Calculated properties

formula & space group & functional & optical anisotropy Δn & refractive index (RI) \\
\hline
F6KP & R-3 & r2SCAN, of the electrons alone, at long wavelengths & 0.011 & 1.384 \\
AgNd3Se7Si & P63 & r2SCAN, of the electrons alone, at long wavelengths & 0.052 & 2.828 \\
chalcopyrite As2MgSi & - & r2SCAN, of the electrons alone, at long wavelengths & 0.068 & 2.946 \\
BaKP & Pnma & r2SCAN, of the electrons alone, at long wavelengths & 0.081 & 2.321 \\
elpasolite Cl6Cs2LaLi & - & r2SCAN, of the electrons alone, at long wavelengths & 0.000 & 1.683 \\
Ca3Ru(CN)4 & R3m & r2SCAN, of the electrons alone, at long wavelengths & 0.384 & 2.273 \\
BrCl3Pb2 & R3m & r2SCAN, of the electrons alone & 0.009 & 2.118 \\
Cs2K8O20U5 & I4/mmm & r2SCAN, of the electrons alone, at long wavelengths & 0.232 & 1.905 \\